First-principles data

crystal, symmetry, system, functional, result
Al9NiMo2, P1, "neutral molybdenum-on-aluminum antisite defect (Mo_{Al}) (site 5 of 5), 36 atoms per supercell", DFT-PBEsol, mean density of states in a window of roughly ±0.4 eV centred on EF 0.494 states/eV per atom
NiFe7B4, Amm2, "neutral boron vacancy (V_{B}), 36 atoms per supercell", DFT-PBEsol, mean density of states in a window of roughly ±0.4 eV centred on EF 0.855 states/eV per atom; spin polarization ratio near the Fermi energy -4.68 %; net spin magnetic moment per cell 35.39 μB; maximum local spin moment 2.144 μB